Simulation summary

rhombohedral perovskite LaAlO$_3$, vacant La site (Va$_{La}$), in its lowest form at each charge / HSEsol (remark: rough, as the host's stress is far from linear; not checked against measurements) / ∂(ε(-1/-2) − E$_{VBM}$)/∂P: 0 meV/GPa / d[E$_C$ − ε(-1/-2)]/dP: -11 meV/GPa
α-quartz SiO$_2$, F–F defect pair (F$_{O}$–F$_{O}$), in its lowest form at each charge / HSE06 (remark: the pair may not be bound; energies and stresses disagree on it; its two charges lie on unlike sites or axes; not checked against measurements) / ∂(ε(0/-2) − E$_{VBM}$)/∂P: -66 meV/GPa / d[E$_C$ − ε(0/-2)]/dP: 171 meV/GPa
bixbyite In$_2$O$_3$ (Ia-3, #206), Al–C defect pair (Al$_{In}$–C$_{O}$), in its lowest form at each charge / HSE06 (remark: an unsure charge correction; not checked against measurements) / ∂(ε(+4/+2) − E$_{VBM}$)/∂P: -16 meV/GPa / d[E$_C$ − ε(+4/+2)]/dP: 53 meV/GPa